Computed values

r2SCAN+rVV10+SOC predicts that a (001)-oriented surface of AuCu2 (I4_1/amd, No. 141) (11.5 Å film) has a density of states within about 0.2 eV of the Fermi energy of 0.245 states/eV per atom.
DFT-PBEsol gives a (110)-oriented surface of Ge5Te6 (C2/m, No. 12) (5.8 Å film) (remark: doubtful: the cells may differ in a second way, such as a distortion that only some of them made, so their differences needn't come from the stated change) a density of states within about 0.2 eV of the Fermi energy of 0.498 states/eV per atom.
DFT (r2SCAN) predicts that Mg4NbPd5 (P4/mmm) has a density of states within about 0.2 eV of the Fermi energy of 0.391 states/eV per atom.
DFT (r2SCAN) predicts that the (001) surface of PtAg2 (P2/m) (12.3 Å film) has a density of states within about 0.2 eV of the Fermi energy of 0.352 states/eV per atom.
r2SCAN+rVV10 gives the (10-10) surface of LaScNi2Ga2 (P-3m1) (11.0 Å film) a density of states within about 0.2 eV of the Fermi energy of 0.803 states/eV per atom.
DFT-PBEsol gives a (110)-oriented surface of B2 SmTl (8.2 Å film) a density of states within about 0.2 eV of the Fermi energy of 5.293 states/eV per atom, a degree of spin polarisation around E_F of 87.07 % and a highest spin magnetic moment among all atomic sites of 5.784 μB.
r2SCAN+SOC gives a (100)-oriented surface of Pd4CuSn (C2/m, No. 12) (9.0 Å film) (remark: doubtful) a density of states within about 0.2 eV of the Fermi energy of 0.370 states/eV per atom.
DFT (LDA) gives a (010)-oriented surface of RbKPt2O4 (Amm2, No. 38) (7.1 Å film) a density of states within about 0.2 eV of the Fermi energy of 0.544 states/eV per atom.
BEEF-vdW predicts that a (100) film of WAgCu (about 11 Å thick) has a density of states within about 0.2 eV of the Fermi energy of 0.628 states/eV per atom.
r2SCAN+SOC gives a (110)-oriented surface of TaWSi4 (P4/mmm, No. 123) (9.1 Å film) a density of states within about 0.2 eV of the Fermi energy of 0.555 states/eV per atom.
DFT-PBEsol predicts that the (110) surface of Au3Ag2 (P4/m) (4.5 Å film) has a density of states within about 0.2 eV of the Fermi energy of 0.229 states/eV per atom.
rVV10 predicts that a 2D form of HfZrS2Te2 (C2/m, No. 12) (2 layers) has a density of states within about 0.2 eV of the Fermi energy of 0.149 states/eV per atom.
DFT-PBEsol predicts that the (0001) surface of Ti3In2 (R-3m) (4.9 Å film) has a density of states within about 0.2 eV of the Fermi energy of 1.246 states/eV per atom, a degree of spin polarisation around E_F of -21.75 % and a highest spin magnetic moment among all atomic sites of 1.037 μB.
hybrid DFT (HSE06) gives a (11-20)-oriented surface of NbMoRuC (P-6m2, No. 187) (7.5 Å film) a density of states within about 0.2 eV of the Fermi energy of 0.460 states/eV per atom.
DFT-PBEsol predicts that Ta4Rh5 (I4/mmm) has a density of states within about 0.2 eV of the Fermi energy of 0.831 states/eV per atom.
HSE06+D3(BJ) gives a sheet of Hf2TaSe6 (R-3) (4 layers) a density of states within about 0.2 eV of the Fermi energy of 0.341 states/eV per atom.